Calculated properties

Crystal; Space group; Case; Theory; Remark; Result
amorphous indium-gallium oxide (2:1 In:Ga); -; "O atom (bonded to 2 In and 1 Ga; 3.35 Å from the defect) at an O vacancy holding one H (charge +1; as H on metal; the missing O was bonded to 4 In; nearest metals In at 2.2 Å, In at 2.2 Å, In at 2.4 Å, In at 2.6 Å and In at 3.6 Å)"; r²SCAN; "such values missed their lab check; a learned potential made the glass"; "¹⁷O quadrupolar coupling constant C_Q 5.59 MHz; ηQ 0.49"
out-diffusion of O at Si-terminated MnP-structured RhSi(011); -; b < a < c setting, least strongly bound O of an adlayer of 5.1 nm⁻² (4/cell), others kept on the surface, most stable subsurface site (≤ 2.15 Å deep) → most stable surface site; rev-vdW-DF2; "not checked against measurements; the saddle leads to a state with a displaced host atom"; "overall energy barrier without zero-point correction 0.72 eV; zero-point energy correction to the barrier 0 eV; frequency factor at 300 °C 4.8e+12 s⁻¹"
amorphous indium-zinc oxide (1:3 In:Zn); -; "O atom (bonded to 1 In and 3 Zn; 3.92 Å from the defect) at interstitial H (charge +1; as a hydroxyl; nearest metals Zn at 2.3 Å, Zn at 2.5 Å, Zn at 2.5 Å, Zn at 2.5 Å and In at 2.6 Å)"; r²SCAN; "such values missed their lab check; a learned potential made the glass"; "¹⁷O quadrupolar coupling constant C_Q -2.73 MHz; ηQ 0.47"
Ge-Si bond breaking by OH⁻(aq) in SiGe modeled as a GeH₂F-SiH₃ cluster; -; explicit solvation by 3 further H2O, 1 mol dm⁻³ etchant, by an associative mechanism; DLPNO-CCSD(T)/CBS//B3LYP-D4 plus ωB97M-V/SMD solvation; "this method missed its lab check; no saddle was found, so a constrained structure stands in for it; in ωB97M-V/SMD it lies below a neighboring minimum, so is no barrier from that side"; Gibbs free energy of the first transition state (Ge-O bond formation) relative to the separated reactants at 25 °C 31.9 kJ mol⁻¹
CH₃CO* dissociation to CH₃C* + O* at the (100) surface of rhodium; -; -; optB88-vdW//rev-vdW-DF2; not checked against measurements; ΔEr (each adsorbed species calculated separately) 0.00 eV
reaction of the F⁻ anion with the silicon nitride model compound SiF₃-NHSiF₃ to break the Si–N bond under aqueous conditions; -; explicit solvation by 3 further H2O, 1 mol dm⁻³ etchant, by an associative mechanism; PBE0-D3(BJ)/SMD//B3LYP-D4; this method missed its lab check; "Gibbs free energy of the first transition state (Si-F bond formation) relative to the separated reactants at 25 °C 19.3 kJ mol⁻¹; Gibbs free energy of the first intermediate (adduct) relative to the separated reactants at 25 °C -47.4 kJ mol⁻¹; Gibbs free energy change ΔG on going from the separated reactants to the second TS (Si–O bond formation) at 25 °C -20.9 kJ mol⁻¹; Gibbs free energy of the second intermediate (adduct) relative to the separated reactants at 25 °C -28.2 kJ mol⁻¹; relative free energy of TS3 (3 H transfers, 25 °C, isolated reactants = 0) 5.3 kJ mol⁻¹; Int3 adduct free energy vs. free reactants (25 °C) -39.4 kJ mol⁻¹"
gas-phase protolysis Ru(MeCp)2 + HCl → Ru(MeCp)Cl + MeCpH; -; MeCpH: 1-methylcyclopentadiene; transition-state theory with Eckart tunneling on r2SCAN-D4//ωB97X-D3(BJ); the same calculation in ωB97M-V missed its lab check on rates; "log10 k at 100 °C (high-pressure limit, k in cm³ molecule⁻¹ s⁻¹) -31.0; log10 k at 200 °C (high-pressure limit, k in cm³ molecule⁻¹ s⁻¹) -26.3; log10 k at 300 °C (high-pressure limit, k in cm³ molecule⁻¹ s⁻¹) -23.9; log10 k at 400 °C (high-pressure limit, k in cm³ molecule⁻¹ s⁻¹) -22.2"
Si-H scission by F⁻(aq) (SiGeSn model cluster: Si(SiH₃)(SnH₃)(OH)-H); -; explicit solvation by 3 further H2O, 1 mol dm⁻³ etchant, by an associative mechanism; r2SCAN-D4/SMD//B3LYP-D4; this method missed its lab check; "G(reactant complex) − G(separated reactants) at 25 °C 12.8 kJ mol⁻¹; ΔG(separated reactants → intermediate adduct) at 25 °C 26.4 kJ mol⁻¹; ΔG(TS2) vs. separated reactants (Si-H breaks, 3 H transfers, 25 °C) 63.9 kJ mol⁻¹; Gibbs energy ΔG of the post-reactive complex relative to the reactants at infinite separation (25 °C) -50.1 kJ mol⁻¹"
Mg on In's site near the interface of amorphous HfO2 on amorphous In3GaZn2O8; -; 1.1 Å into the amorphous In3GaZn2O8 from interface 2, at a site bonded to 6 O; HISS; "one site in one model; involves a charge at which the stack's own anions bond to each other; not converged with the cell's size; the same calculation in HSE06 missed its lab check"; +1/-1 trap level above the valence band edge of amorphous In₃GaZn₂O₈ 1.90 eV
protolysis reaction RhCl(CO)₂(g) + CH₃C(O)OH(g) → Rh(CH₃C(O)O)(CO)₂(g) + HCl(g); -; -; ωB97X-D3(BJ); -; "reaction entropy ΔSr (298 K, 1 bar) -45.7 J/(mol K); ZPE correction to ΔH_rxn -10.4 kJ mol⁻¹"
Ce-doped polar orthorhombic Hf₀.₅Zr₀.₅O₂ (Pca2₁) with Ce on 12.5% of cation sites; -; (001) film, -2% biaxial strain, Hf₁₄Zr₁₄Ce₄O₆₄ SQS cell, homogeneous polarization switching via Pbcm with O crossing the cation planes; r2SCAN+rVV10; not checked against measurements; "ferroelectric switching barrier 131.7 meV per formula unit; end-point energy difference of the switching path (final minus initial) at fixed dopant arrangement -0.1 meV per formula unit; spontaneous polarisation along c, taken as half the switched charge 70.6 μC/cm2"
Ru-Al compound Ru₂Al₃; #139; hafnium diffusion by exchange with a vacancy, on the Al sublattice, in a pair with one Al vacancy; r²SCAN; -; "Bader charge on Hf at the saddle point 1.35 e; Hf magnetic moment at the saddle point 0 μ_B; saddle-point relaxation volume 2.6 Å^3; minimum Hf-Ru distance at the transition state 2.57 Å; minimum Hf-Al distance at the transition state 2.71 Å"
clean Ta(110) surface; -; "C atom (in C3H7O; bonded to H, O and 2 C) of reacted iPrOH (split into C3H7O (on Ta) and H (on Ta)), θ = 0.81 nm⁻²"; RPBE ΔSCF on r2SCAN+rVV10 geometries; other products may be lower; C 1s binding energy (referenced to the Fermi level, calibrated to one measured line) 286.37 eV
Na-Sc co-doped h-BN-like ZnO (8.33% Na, 8.33% Sc of cation sites), constrained to be planar; -; cell and ions relaxed to zero stress, single Zn₄₀Na₄Sc₄O₄₈ SQS cell; LDA; not checked against measurements; "a 3.420 Å; c lattice parameter 4.406 Å"
Mo-Al compound Mo₃Al; #223; V impurity, chemical potentials bounded by the elemental phases or spontaneous vacancy formation, competing compounds not considered; RPBE on r2SCAN geometries; "the same calculation in r2SCAN missed its lab check; this route is in doubt"; "activation energy for Mo-vacancy-mediated diffusion at equilibrium under Mo-rich conditions, referenced to the most stable site 6.13 eV; equilibrium activation energy Q for diffusion via Mo vacancies in the Al-rich limit, measured from its lowest-energy site 5.82 eV"
reaction AlI* → Al* + I* on Al/Cu-terminated η2-CuAl(001) (axes b < c < a); -; -; optB88-vdW//rev-vdW-DF2; the same calculation in rev-vdW-DF2 missed its lab check; "energy barrier for the surface reaction from the adsorbed initial state 0.15 eV; TS energy vs. gas-phase reactant -1.97 eV"
monoclinic hafnium oxide; #14; pair made of a zirconium substitutional on hafnium and a lanthanum substitutional on hafnium, charge 0, spin 1/2, about C1 symmetry, nucleus: Hf with 7 O at 2.02 to 2.29 Å, 3.89 Å from the atom with the most spin; PBEsol on HSE06 geometries; -; ∫(ρ↑ − ρ↓) dV over the atom's Voronoi cell 0.006 electrons
polar o-Hf₀.₇₅Zr₀.₂₅O₂ with 12.5% of the cations replaced by Y and 3.12% of the O sites left vacant as compensation; -; cell and ions relaxed to zero stress, single Hf₂₁Zr₇Y₄O₆₂ SQS cell; r2SCAN+rVV10; -; "a 5.251 Å; lattice parameter b 5.067 Å; c lattice parameter 5.116 Å"
amorphous indium-zinc oxide (5:1 In:Zn); -; "Zn atom (bonded to 4 O; 2.30 Å from the defect) at interstitial H (charge +1; as a hydroxyl; nearest metals Zn at 2.3 Å, In at 2.4 Å, In at 2.4 Å, In at 2.6 Å and In at 3.7 Å)"; HSE06 on r2SCAN geometries; "such values missed their lab check; a learned potential made the glass"; ⁶⁷Zn NMR quadrupolar coupling parameter C_Q 26.7 MHz
clean Mo(110) surface; -; band of the C-H stretch of CH bonded to two C and two Mo (4 modes per cell) at the reacting site before the step C5H5* → C5H4* + H* (earlier: Cp is adsorbed alone), supercell cross-section 1.1 nm²; PBEsol; such values missed their lab check in r2SCAN+rVV10; intensity-weighted harmonic frequency ΣI_iω_i/ΣI_i 3047 cm-1
shorted parallel-plate capacitor made of (0001)-oriented WZ ZnO and (111)-oriented, titanium-terminated TiC electrodes; -; 8 cation planes thick, rock-salt TiC strained to fit the film, single domain, at the interface that the polarization points away from; r2SCAN+rVV10; "not checked against measurements; the electrode is strained by up to 5.7%; an interface reacted"; "vertical distance between the outermost film cations and the electrode's surface plane 2.68 Å; corrugation of the electrode plane nearest the film 0.00 Å; areal charge density σ of the nearer electrode half from Bader analysis 5.23 e/nm²; Bader atomic charge averaged over the film's outermost O atoms -1.31 e; maximum height of the film's O atoms above its outermost cation plane 0.73 Å"
gas-phase reaction Hf(OH)₃I + H₂O → Hf(OH)₄ + HI; -; -; ωB97M-V//ωB97X-D3(BJ); -; "transmission coefficient κ (Eckart tunneling, highest TS, 100 °C) 1; transmission coefficient κ (Eckart tunneling, highest TS, 200 °C) 1; transmission coefficient κ (Eckart tunneling, highest TS, 300 °C) 1; transmission coefficient κ (Eckart tunneling, highest TS, 400 °C) 1"
Si(110), with one H on each top Si atom; -; etch step (*Si)(*SiH)2Si• + BCl3(g) → (*Si)(*SiH)2SiCl + BCl2(g) (the dangling bond taking Cl from BCl3), 1.25 nm² cell; HSE06-D3(BJ)//r2SCAN+rVV10 with a ωB97M-V cluster correction; not checked against measurements; "E_ads of the reactant (negative if bound) -0.34 eV; energy of the separated products relative to the separated reactants 0.89 eV; reaction energy before product desorption (relative to isolated reactants) 0.61 eV; desorption energy of the gas-phase product 0.28 eV"
splitting of surface-bound SiH₃Cl into surface-bound SiH₃ and Cl on the Ni/Si-terminated (111) face of NiSi already carrying 2.6 PF₃ adsorbates per square nanometer; -; cell cross-section 1.16 nm^2; r2SCAN+rVV10//rev-vdW-DF2; "the same calculation in rev-vdW-DF2 missed its lab check on clean surfaces' barriers; an adsorbed state may be short-lived"; energy barrier for the surface reaction from the adsorbed initial state 0.60 eV
C_Si near the interface of 4H-SiC(112̄0) capped with nitrided SiO₂; -; 0.9 Å into the 4H-SiC from interface 1, at a site bonded to 1 C + 2 N + 1 O; TASK; "one site in one model; one charge is only metastable; the same calculation in HSE06 missed its lab check"; "thermodynamic transition level ε(+1/0) relative to the 4H-SiC valence band maximum -0.16 eV; thermodynamic transition level ε(0/-1) relative to the 4H-SiC valence band maximum 2.97 eV; thermodynamic transition level ε(-1/-2) relative to the 4H-SiC valence band maximum 3.23 eV"
amorphous mixed oxide of indium, gallium and zinc in the atomic proportions 2:1:1; -; "O atom (bonded to 1 In, 1 Ga and 1 Zn; 3.71 Å from the defect) at an O vacancy holding two H (charge +2; as one H on metal and a hydroxyl; the missing O was bonded to 1 In, 2 Ga and 1 Zn; nearest metals Ga at 1.7 Å, Zn at 2.0 Å, In at 2.2 Å, Ga at 2.9 Å and In at 3.8 Å)"; HSE06 on r2SCAN geometries; "such values missed their lab check; a learned potential made the glass"; ¹⁷O quadrupolar coupling constant C_Q 5.22 MHz
clean (100) facet of the cubic polymorph of TaN (distorted structure); -; "surface Ta atom (bonded to 5 N, and to Si of the adsorbate; 0.5 Å below the adsorbate-free surface's top heavy atom) beside reacted SiI4 (split into I2Si (on Ta) and 2 × I (on Ta)), θ = 0.65 nm⁻²"; RPBE ΔSCF on r2SCAN+rVV10 geometries; "its lab check passed, but had no case like this; the thin slab distorts; the surface is metastable, as it has a lower form; the slab is probably too thin, so it may be 0.4 eV off; other products may be lower"; ΔBE(Ta 4f7/2) vs. the substrate peak -0.48 eV
an extra Sn atom in hydrogenated amorphous carbon (a-C:H) with 36% H; -; charge 0, mean over cells; r²SCAN; the glass is a bond-switching model; "Bader charge of tin (Sn) at the beginning of the diffusion hop 1.07 e; net spin moment at the start of migration 0.0 μ_B; dNN(Sn) in the initial state of migration 2.19 Å; strain energy of the amorphous host at the initial state of the hop 3.06 eV"
bixbyite In2O3; Ia-3; Mg on In's site next to Zn on In's site, in its lowest form at each charge; r²SCAN; not checked against measurements; "minimum principal component of the elastic dipole tensor for q = 0 (positive = expansive) -12.3 eV; intermediate principal elastic dipole component, charge 0 (sign convention: positive = expansive) -8.1 eV; largest principal value of the elastic dipole tensor in charge state 0 (positive for lattice expansion) -4.4 eV"
C; Fd-3m; As on C's site next to interstitial C, charge +2, C1 but nearly Cs symmetry, local vibrational mode: the highest of 3 found about its light atoms, mainly a stretch of C-C; r²SCAN; -; "fractional contribution of the defect's carbon atom to the kinetic energy of the mode 0.51; squared amplitude of the mode's normalized mass-weighted eigenvector on one C atom 1.30 Å from the defect's C 0.42; squared amplitude of the mode's normalized mass-weighted eigenvector on one C atom 1.35 Å from the defect's C 0.05; displacement angle θ relative to ⟨100⟩ (defect C) 27 °"
the aqueous cleavage of the Si-O bond of Si(OH)2F-OH by acid hydrolysis with H3O⁺; -; 3 further explicit waters, etchant at 1 mol/L, associative path; PBE0-D3(BJ)/SMD//B3LYP-D4; "this method missed its lab check; in ωB97M-V/SMD it lies below a neighboring minimum, so is no barrier from that side; probably too high, as the hydronium must stay beside the bond"; "Gibbs free energy of the first transition state (Si-O bond formation) relative to the separated reactants at 25 °C 62.1 kJ mol⁻¹; TS2 free energy referenced to the free reactants (H-transfer step, T = 25 °C) 58.2 kJ mol⁻¹; ΔG(separated reactants → H-transfer TS3) at 25 °C 59.4 kJ mol⁻¹"
ZrSi2; Cmcm; C49 structure, axes c < a < b, in shear on (010) along [001], other stresses relaxed; RPBE; -; "true shear stress τ at γ = 19.2% 13.2 GPa; true shear stress τ at γ = 21% 12.1 GPa"